When MnFe2Co [Cmmm] (+4.5% biaxial strain in the (100) plane, other dimensions held) is calculated with GGA-PBEsol, the mean nearest-neighbour distance is 2.483 Å, the minimum first-shell coordination distance d_min of Fe is 2.483 Å and the distance from Fe to its farthest first-shell neighbor is 2.492 Å.
We ran GGA-PBEsol on tetragonal GeOSe [P4/nmm] (with the lattice vectors of ZrOSe) and found that its mean nearest-neighbour distance is 2.250 Å and its mean distance between the germanium site and the 4 closest atoms is 2.040 Å.
When rhombohedral Mo₂TiSi₂C₅ [R3m] ([1-100] axis strained by +4.5%, remaining dimensions unchanged) is calculated with GGA-PBE, the mean nearest-neighbour distance is 1.967 Å, the minimum first-shell coordination distance d_min of Ti is 2.006 Å and the distance from Ti to its farthest first-shell neighbor is 2.145 Å.
When rhombohedral ordered Hg₀.₈Zn₀.₂Se [R3m] (+1% biaxial strain in (0001), no Poisson relaxation) is calculated with GGA-PBEsol, the mean nearest-neighbour distance is 2.608 Å, the minimum first-shell coordination distance d_min of Zn is 2.451 Å and the distance from Zn to its farthest first-shell neighbor is 2.573 Å.
When YScSi2O7 [C2] (+1.8% shear strain between [010] and [100]) is calculated with GGA-PBEsol, the mean nearest-neighbour distance is 1.734 Å, the minimum first-shell coordination distance d_min of Sc is 2.085 Å and the distance from Sc to its farthest first-shell neighbor is 2.144 Å.
When tetragonal Ni₆PtFe [P4/mmm] (+4.5% biaxial strain in (001), no Poisson relaxation) is calculated with GGA-PBEsol, the mean nearest-neighbour distance is 2.536 Å, the minimum first-shell coordination distance d_min of Pt is 2.613 Å and the distance from Pt to its farthest first-shell neighbor is 2.623 Å.
When Ti4AlN5 [R-3m] (on the lattice of Sc4AlN5) is calculated with GGA-PBE, the mean nearest-neighbour distance is 2.190 Å and the mean distance between the titanium site and the 6 closest atoms is 2.230 Å.
When orthorhombic ordered As₀.₅P₁.₅Ga₀.₅Al₀.₅ [Imm2] (with the lattice vectors of InGaAlP₃) is calculated with GGA-PBE, the mean nearest-neighbour distance is 2.423 Å and the mean distance between the arsenic site and the 4 closest atoms is 2.538 Å.